Simulation summary

According to r2SCAN meta-GGA, the Ti-doped (11-21)[1-100] symmetric tilt GB in hcp Ru (one solute atom per 0.84 nm²) (remark: not checked against measurements; the host has moments that may be an artifact) has a surface segregation energy from a substitutional site in bulk Ru, solute left at its as-cleaved site (negative if bound) of -0.53 eV.
According to r2SCAN meta-GGA, W at the coincidence interface of Ru(0001) with N-terminated TiN(111) (one solute atom per 1.01 nm², matched at 16:13 surface cells, rotated by 13.9°, TiN strained by 0.3% and 0.3%) (remark: not checked against measurements; an idealized interface, with no sites tried inside the TiN) has a free-surface segregation energy, solute on the TiN fracture surface, referenced to a substitutional site in bulk ruthenium (negative if bound) of -0.22 eV.